Crystal; System; Functional; Length of the shortest adsorbate-to-surface B-O bond [angstrom]; Largest-magnitude change in B-H bond length on adsorption (signed) [angstrom]
BH₃ adsorbed on hydroxylated α-quartz SiO₂(0001) with 9.7 geminal OH groups per nm²; molecular adsorption, coverage 0.70 nm⁻²; r2SCAN+rVV10; 1.63; 0.029